DFT results

We ran GGA-PBEsol on the (111) surface plane of titanium silicide Ti₅Si₄ in P4₁2₁2, tetragonal and found that its surface energy γ is 2.4 J/m².

We ran r²SCAN on CuSn4S8 in F-43m and found that its volume per atom is 22 Å³/atom.

We ran r²SCAN on Sr₂Sc₂(B₂O₅)(BO₃)₂ in P1̄, triclinic and found that its enthalpy of formation is -3.2 eV per atom.

When the (101̄2) surface plane of Ca-Ac-In compound CaAcIn in P6₃/mmc, hexagonal is calculated with r²SCAN, the surface energy γ is 0.8 J/m².

When chalcopyrite zinc silicon arsenide in I4̄2d, tetragonal is calculated with an optimally tuned hybrid (PBE-based, with a spin-orbit correction), the calculated energy difference ΔE_g between the smallest direct and fundamental band gaps using the optimally tuned (OT) hybrid is 0.00 eV.

When Ba₂Zn₂(AsO₄)₂(TeO₃) in P2₁/c, monoclinic is calculated with PBE0, the enthalpy of formation is -1.9 eV per atom.

When the (100) surface of CuPSe in Pnma is calculated with r²SCAN, the surface energy γ is 0.4 J/m².

We ran r²SCAN on the yttrium nickel arsenide Y₃Ni₄As₄ in Immm, orthorhombic and found that its calculated bandgap is 0.0 eV.

We ran GGA-PBEsol on the (11̄0) surface plane of calcium titanium molybdenum nitride Ca₃₂Ti₇MoN₃₂ in P1, triclinic and found that its surface energy γ is 0.9 J/m².

We ran HSE06+D3 on PdGa₈Ge₃Br₃₂ in C2/m, monoclinic and found that its calculated bandgap is 2.0 eV.

When Mg15BeNb32O96 in C2 is calculated with r²SCAN, the net spin moment is 0.0 μB/atom.

We ran r²SCAN on the iron tungsten nitride FeW₂₃N₄₈ in C222, orthorhombic and found that its volume per atom is 20 Å³/atom.